We ran r²SCAN+rVV10 on Ba4 S10 U3 [I4/mmm, no. 139] and found that its average atomic basin volume of barium from Bader analysis is 30.1 Å³, its average atomic basin volume of uranium from Bader analysis is 18.5 Å³ and its average atomic basin volume of sulfur from Bader analysis is 32.8 Å³. When KFe2Se3 [Cmcm] is calculated with r2SCAN, the average atomic basin volume of potassium from Bader analysis is 23.5 Å³, the average atomic basin volume of iron from Bader analysis is 12.8 Å³ and the average atomic basin volume of selenium from Bader analysis is 35.7 Å³. When Cu1 In2 Mg2 [Ibam, no. 72] is calculated with r2SCAN, the average atomic basin volume of magnesium from Bader analysis is 9.9 Å³, the average atomic basin volume of copper from Bader analysis is 21.4 Å³ and the average atomic basin volume of indium from Bader analysis is 32.0 Å³. We ran r2SCAN on Au9 Ca3 Cu2 [Immm, no. 71] and found that its average atomic basin volume of calcium from Bader analysis is 13.6 Å³, its average atomic basin volume of copper from Bader analysis is 13.4 Å³ and its average atomic basin volume of gold from Bader analysis is 23.8 Å³. When Ni1 Pd2 Sc3 [P-3m1, no. 164] is calculated with r2SCAN, the average atomic basin volume of scandium from Bader analysis is 10.9 Å³, the average atomic basin volume of nickel from Bader analysis is 20.9 Å³ and the average atomic basin volume of palladium from Bader analysis is 24.7 Å³. When LiSr3MoO6 [C2/c] is calculated with r²SCAN+U, the average atomic basin volume of lithium from Bader analysis is 3.5 Å³, the average atomic basin volume of strontium from Bader analysis is 16.4 Å³, the average atomic basin volume of molybdenum from Bader analysis is 9.1 Å³ and the average atomic basin volume of oxygen from Bader analysis is 15.1 Å³. When Ba3Fe2HfO8 [P-3m1] is calculated with r²SCAN+U, the average atomic basin volume of barium from Bader analysis is 23.8 Å³, the average atomic basin volume of iron from Bader analysis is 9.6 Å³, the average atomic basin volume of hafnium from Bader analysis is 9.8 Å³ and the average atomic basin volume of oxygen from Bader analysis is 15.3 Å³. We ran r²SCAN+rVV10 on Al1 Cs1 Rb2 Sb2 [Ibam, no. 72] and found that its average atomic basin volume of cesium from Bader analysis is 41.6 Å³, its average atomic basin volume of rubidium from Bader analysis is 33.6 Å³, its average atomic basin volume of aluminum from Bader analysis is 12.0 Å³ and its average atomic basin volume of antimony from Bader analysis is 60.8 Å³. When K2 O9 Si3 Sn1 [R3, no. 146] is calculated with r2SCAN, the average atomic basin volume of potassium from Bader analysis is 20.7 Å³, the average atomic basin volume of tin from Bader analysis is 9.6 Å³, the average atomic basin volume of silicon from Bader analysis is 2.8 Å³ and the average atomic basin volume of oxygen from Bader analysis is 17.1 Å³. We ran r2SCAN on orthorhombic MnSb2S4 and found that its average atomic basin volume of manganese from Bader analysis is 11.6 Å³, its average atomic basin volume of antimony from Bader analysis is 22.7 Å³ and its average atomic basin volume of sulfur from Bader analysis is 26.2 Å³. We ran r2SCAN on Mg2 Nb1 Ni3 Sb3 [Cc, no. 9] and found that its average atomic basin volume of magnesium from Bader analysis is 5.9 Å³, its average atomic basin volume of niobium from Bader analysis is 15.4 Å³, its average atomic basin volume of nickel from Bader analysis is 16.9 Å³ and its average atomic basin volume of antimony from Bader analysis is 28.1 Å³. When Pt2TeS6 [P-31m] is calculated with r²SCAN+rVV10, the average atomic basin volume of platinum from Bader analysis is 15.9 Å³, the average atomic basin volume of tellurium from Bader analysis is 18.9 Å³ and the average atomic basin volume of sulfur from Bader analysis is 23.3 Å³. We ran r2SCAN on Bi1 O8 Rb1 Se2 [R-3, no. 148] and found that its average atomic basin volume of rubidium from Bader analysis is 26.6 Å³, its average atomic basin volume of bismuth from Bader analysis is 17.9 Å³, its average atomic basin volume of selenium from Bader analysis is 8.6 Å³ and its average atomic basin volume of oxygen from Bader analysis is 17.5 Å³. We ran r²SCAN+rVV10 on K3 La3 S8 Zr1 [R-3m, no. 166] and found that its average atomic basin volume of potassium from Bader analysis is 21.6 Å³, its average atomic basin volume of lanthanum from Bader analysis is 21.5 Å³, its average atomic basin volume of zirconium from Bader analysis is 12.9 Å³ and its average atomic basin volume of sulfur from Bader analysis is 35.0 Å³. We ran r2SCAN on C36 TiCo2 [P63/mmc] and found that its average atomic basin volume of titanium from Bader analysis is 10.3 Å³ and its average atomic basin volume of cobalt from Bader analysis is 13.5 Å³. When Ag1 Cd2 Cl8 Tl1 [P2/m, no. 10] is calculated with r²SCAN+rVV10, the average atomic basin volume of thallium from Bader analysis is 18.0 Å³, the average atomic basin volume of silver from Bader analysis is 18.9 Å³, the average atomic basin volume of cadmium from Bader analysis is 16.0 Å³ and the average atomic basin volume of chlorine from Bader analysis is 28.6 Å³.